Simulation summary

According to r²SCAN on HSE06 geometries, the phosphorus-silicon pair (P$_{In}$–Si$_{In}$) in zinc-blende indium(III) phosphide (charge +2, spin 1/2, about Cs symmetry, nucleus: P with 1 Si at 2.28 Å and 2 In at 2.62 Å, with the most spin) (remark: the isotropic part lacks core polarization) has an isotropic ³¹P hyperfine coupling a of 753 MHz and an axial ³¹P hyperfine coupling b (A∥ = a + 2b) of 110 MHz.